{"formula": "Cu", "sg": "Fm-3m", "case": "kink in the A step (close-packed, with a square microfacet) on the (111) surface, unreconstructed, from the vicinal (15 13 23) surface with kinks 11.4 Å apart and terraces 8.3 Å wide", "xc": "RPBE on rescaled PBEsol geometries", "remark": "the same calculation in r2SCAN+rVV10 missed its lab check; not converged with the slab's thickness or the k-mesh", "mean thermal kink spacing x0 (independent-kink estimate, 25 °C) [nm]": 13, "mean thermal kink spacing x0 (independent-kink estimate, 200 °C) [nm]": 2.5}